Simulation summary

Mn<sub>2</sub>GeO<sub>4</sub> [I-42d, no. 122] | DFT (r2SCAN) | density ρ: 4.49 g/cc | energy relative to the most stable decomposition products: 17 meV/atom | cohesion energy: 5.00 eV atom⁻¹ [experiment: Mn2GeO4 (high-pressure form, orthorhombic, Pbam): density 5.69 g/cm³ (X-ray density, X-ray diffraction)]
SnSiO<sub>4</sub> [Cmcm, no. 63] | r²SCAN+rVV10 | density ρ: 5.03 g/cc | energy relative to the most stable decomposition products: 114 meV/atom | cohesion energy: 5.67 eV atom⁻¹
Zn<sub>3</sub>MoO<sub>6</sub> (zinc molybdenum oxide) [P2, no. 3] | DFT (r2SCAN) | density ρ: 5.61 g/cc | energy relative to the most stable decomposition products: 46 meV/atom | cohesion energy: 4.51 eV atom⁻¹
Mo4B [Cmcm] | DFT (r2SCAN) | density ρ: 9.52 g/cc | energy relative to the most stable decomposition products: 120 meV/atom | cohesion energy: 5.83 eV atom⁻¹ | DOS at the Fermi level: 0.57 per eV per atom
Fe2PdAg [Pmma] | DFT (r2SCAN) | density ρ: 9.67 g/cc | energy relative to the most stable decomposition products: 3 meV/atom | cohesion energy: 4.14 eV atom⁻¹ | DOS at the Fermi level: 0.53 per eV per atom
Ta<sub>7</sub>B<sub>2</sub> (tantalum boride) [Pmc2<sub>1</sub>, no. 26] | DFT (r2SCAN) | density ρ: 15.82 g/cc | energy relative to the most stable decomposition products: 33 meV/atom | cohesion energy: 7.95 eV atom⁻¹ | DOS at the Fermi level: 0.72 per eV per atom
BaC (barium carbide) [C2/m, no. 12], spin-unpolarized | DFT (r2SCAN) | density ρ: 3.57 g/cc | cohesion energy: 4.91 eV atom⁻¹ | DOS at the Fermi level: 0.655 per eV per atom
Ag<sub>2</sub>CuO(SeO<sub>3</sub>) [P-1, no. 2] | r²SCAN+rVV10 | density ρ: 6.61 g/cc | energy relative to the most stable decomposition products: 43 meV/atom | cohesion energy: 3.67 eV atom⁻¹
BC<sub>8</sub>N [Cc, no. 9] | DFT (r2SCAN) | density ρ: 2.17 g/cc | energy relative to the most stable decomposition products: 56 meV/atom | cohesion energy: 7.41 eV atom⁻¹
KTlBiF<sub>6</sub> (potassium thallium bismuth fluoride) [P31c, no. 159] | DFT (r2SCAN) | density ρ: 6.74 g/cc | energy relative to the most stable decomposition products: 17 meV/atom | cohesion energy: 3.69 eV atom⁻¹
CdIn2SnSb4 [P2221] | r²SCAN+rVV10 | density ρ: 5.70 g/cc | energy relative to the most stable decomposition products: 4 meV/atom | cohesion energy: 2.78 eV atom⁻¹ | DOS at the Fermi level: 0.00 per eV per atom
Mo<sub>3</sub>TcC<sub>2</sub> (molybdenum technetium carbide) [P2<sub>1</sub>, no. 4] | DFT (r2SCAN) | density ρ: 9.29 g/cc | energy relative to the most stable decomposition products: 43 meV/atom | cohesion energy: 6.47 eV atom⁻¹ | DOS at the Fermi level: 0.64 per eV per atom
Sr<sub>2</sub>Ca<sub>2</sub>MnTiGe<sub>2</sub>O<sub>12</sub> [P1, no. 1] | DFT (r2SCAN) | density ρ: 5.29 g/cc | energy relative to the most stable decomposition products: 54 meV/atom | cohesion energy: 5.59 eV atom⁻¹
Zr<sub>2</sub>AgSi (zirconium silver silicide) [P-1, no. 2] | DFT (r2SCAN) | density ρ: 6.96 g/cc | energy relative to the most stable decomposition products: 34 meV/atom | cohesion energy: 5.32 eV atom⁻¹ | DOS at the Fermi level: 0.44 per eV per atom
HfZr<sub>3</sub>O<sub>8</sub> (hafnium zirconium oxide) [P-1, no. 2] | DFT (r2SCAN) | density ρ: 6.84 g/cc | energy relative to the most stable decomposition products: 0 meV/atom | cohesion energy: 7.60 eV atom⁻¹
MgAl<sub>3</sub>GeN<sub>5</sub> [P2<sub>1</sub>, no. 4] | DFT (r2SCAN) | density ρ: 3.77 g/cc | energy relative to the most stable decomposition products: 15 meV/atom | cohesion energy: 5.29 eV atom⁻¹
Zn<sub>3</sub>InGaN<sub>4</sub> (zinc indium gallium nitride) [Pca2<sub>1</sub>, no. 29] | DFT (r2SCAN) | density ρ: 6.49 g/cc | energy relative to the most stable decomposition products: 34 meV/atom | cohesion energy: 3.35 eV atom⁻¹ | DOS at the Fermi level: 0.00 per eV per atom
Sc<sub>3</sub>Ti<sub>4</sub>N<sub>8</sub> (scandium titanium nitride) [I4/mmm, no. 139] | DFT (r2SCAN) | density ρ: 4.57 g/cc | energy relative to the most stable decomposition products: 191 meV/atom | cohesion energy: 6.35 eV atom⁻¹ | DOS at the Fermi level: 0.12 per eV per atom
Co-Ni-Be compound CoNi<sub>3</sub>Be<sub>4</sub> [Im-3m, no. 229] | DFT (r2SCAN) | density ρ: 6.55 g/cc | energy relative to the most stable decomposition products: -7 meV/atom | cohesion energy: 4.67 eV atom⁻¹ | DOS at the Fermi level: 0.14 per eV per atom
GdRuO<sub>4</sub> (gadolinium ruthenium oxide) [Pca2<sub>1</sub>, no. 29] | DFT (r2SCAN) | density ρ: 6.81 g/cc | energy relative to the most stable decomposition products: 104 meV/atom | cohesion energy: 5.76 eV atom⁻¹
Mn3FeAl11 [P1] | DFT (r2SCAN) | density ρ: 4.10 g/cc | energy relative to the most stable decomposition products: 16 meV/atom | cohesion energy: 3.81 eV atom⁻¹ | DOS at the Fermi level: 0.20 per eV per atom
LiBiS<sub>2</sub> (lithium bismuth sulfide) [P-3m1, no. 164] | r²SCAN+rVV10 | density ρ: 5.41 g/cc | energy relative to the most stable decomposition products: 44 meV/atom | cohesion energy: 3.39 eV atom⁻¹
CuBiSb<sub>2</sub> (copper bismuth antimonide) [P-3, no. 147] | r²SCAN+rVV10 | density ρ: 7.94 g/cc | energy relative to the most stable decomposition products: 30 meV/atom | cohesion energy: 3.04 eV atom⁻¹ | DOS at the Fermi level: 0.27 per eV per atom
Y<sub>3</sub>CuAs<sub>2</sub>O<sub>2</sub> [C2/m, no. 12] | r²SCAN+rVV10 | density ρ: 5.78 g/cc | energy relative to the most stable decomposition products: 132 meV/atom | cohesion energy: 5.89 eV atom⁻¹
Zr3As4 [P4/nmm], no spin | r²SCAN+rVV10 | density ρ: 6.73 g/cc | cohesion energy: 5.45 eV atom⁻¹ | DOS at the Fermi level: 0.322 per eV per atom
La3GaP4 [P2/m] | r²SCAN+rVV10 | density ρ: 4.85 g/cc | energy relative to the most stable decomposition products: 134 meV/atom | cohesion energy: 5.10 eV atom⁻¹
Mo<sub>2</sub>O<sub>3</sub> (molybdenum oxide) [Pbcn, no. 60] | DFT (r2SCAN) | density ρ: 7.69 g/cc | energy relative to the most stable decomposition products: 115 meV/atom | cohesion energy: 5.74 eV atom⁻¹
Ba<sub>3</sub>Mn<sub>2</sub>Ta<sub>2</sub>O<sub>12</sub> (barium manganese tantalum oxide) [Pn-3m, no. 224] | r²SCAN+U | density ρ: 7.29 g/cc | energy relative to the most stable decomposition products: 114 meV/atom
Cu3Al [C2] | r²SCAN+rVV10 | density ρ: 7.54 g/cc | cohesion energy: 4.21 eV atom⁻¹ | DOS at the Fermi level: 0.28 per eV per atom
Mn-Ga compound Mn<sub>2</sub>Ga [I4/mmm, no. 139] | DFT (r2SCAN) | density ρ: 6.85 g/cc | energy relative to the most stable decomposition products: 51 meV/atom | cohesion energy: 3.24 eV atom⁻¹ | DOS at the Fermi level: 0.82 per eV per atom
Sr<sub>2</sub>AlRu<sub>2</sub>VO<sub>10</sub> [C2, no. 5] | DFT (r2SCAN) | density ρ: 4.96 g/cc | energy relative to the most stable decomposition products: 70 meV/atom | cohesion energy: 5.68 eV atom⁻¹
Nd<sub>2</sub>Tb<sub>4</sub>O<sub>8</sub>(O<sub>2</sub>) [P2/m, no. 10] | DFT (r2SCAN) | density ρ: 7.98 g/cc | energy relative to the most stable decomposition products: 41 meV/atom